DFT results

Within DFT-PBE, 3R-AgNiO2 [R-3m] (-1.6% uniaxial strain along [11-20]) is found to have a net magnetic moment μ of 0.2 μ_B/atom.
Within MACE-MPA-0 (machine-learned potential), Al2NP [R3m] (+3% biaxial strain in the (0001) plane, other dimensions held) (remark: without LO-TO splitting) is found to have a top zone-centre optical mode of 624 cm⁻¹.
PbSi7C8 [P3m1] was studied in GFN1-xTB (tight binding), where its conduction-band effective mass equals 0.67 m_0.
Within DFT-PBEsol, ordered Cd0.5Zn0.5O [P3m1] (at a pressure of 20 GPa) (remark: doubtful) is found to have a lattice constant c of 16.81 angstrom.
Within DFT-PBE, AlIr2W [Fm-3m] is found to have a V/N of 15 Å³ per atom.
Within PET-OMat-S (machine-learned potential), B2 CoAl [Pm-3m] is found to have a ΔHf of -0.6 eV per atom. Experimentally, it has a formation enthalpy of -26.4 kcal/mol (298 K).
Within RPBE, ordered Sc0.5Ga0.5N [P3m1] (remark: doubtful: it includes the strain energy of another functional's geometry) is found to have a ΔHf of -1.0 eV per atom.
Within DFT-PBE, LuLaMgO4 [I4mm] is found to have a hole effective mass mh* harmonically averaged over directions of 2.275 m_0.
Hf3Si3N8 [P-6] was studied in PET-OMat-S+D3(BJ) (machine-learned potential), where its C44 equals 37.93 GPa, its Poisson's ratio from the Hill-averaged bulk and shear moduli equals 0.372, its polycrystalline longitudinal sound velocity equals 5.502 km s⁻¹, its polycrystalline transverse sound velocity equals 2.486 km s⁻¹ and its Debye temperature from elastic constants equals 351.4 K.
MoNb3S8 [Pmm2] (uniaxial strain ∥ [001]: -1%) was studied in rev-vdW-DF2, where its calculated band gap equals 0.0 eV.
Ni6PtRuSi8 [Pm] was studied in DFT-PBEsol, where its density equals 7.273 g cm⁻³, its average nearest-neighbor distance ⟨dNN⟩ equals 2.294 angstrom, its length of lattice vector a equals 5.316 angstrom, its lattice parameter b equals 3.223 angstrom, its lattice constant c equals 11.63 angstrom and its lattice parameter β (conventional cell) equals 90.10 deg.
spinel silicon nitride was studied in DFT (LDA) (remark: doubtful), where its hole effective mass mh* harmonically averaged over directions equals 0.785 m_0.
HgZnTe2 [P-4m2] (-2.25% uniaxial strain along [110]) was studied in PET-OMat-S+D3(BJ) (machine-learned potential) (remark: without LO-TO splitting), where its top zone-centre optical mode equals 176 cm⁻¹.
Within DFT-PBEsol, Zr5Hf2CN6 [Cm] (ε_biax = -1.2% in the (001) plane) is found to have a calculated band gap of 0.0 eV.
Within DFT-PBE, MnO [P42/mmc] (remark: not the ground state) is found to have a density of states N(E) averaged over approximately EF ± 0.2 eV of 0.494 states/eV per atom, an average Fermi velocity of 2.789 10⁵ m/s, a spin polarisation near the Fermi level of -7.45 % and a maximum spin magnetic moment on a single atom of 2.768 μB. In experiments on MnO (Fm-3m), the ordered moment is 5 μB (for Mn, neutron diffraction).
Within DFT (LDA), wurtzite MgTe [P63mc] (+2% uniaxial strain along [1-100]) is found to have a calculated band gap of 2.2 eV. In the lab, unstrained MgTe (β, wurtzite, P63mc) shows a band gap of 3.49 eV (direct).